{"compound": "Al2BeTeSe3", "space_group": "#1", "method": "WC", "remark": "doubtful: it includes the strain energy of another functional's geometry", "mixing energy relative to BeAl2Te4 and BeAl2Se4 in the I-4 structure [meV/atom]": 14.81}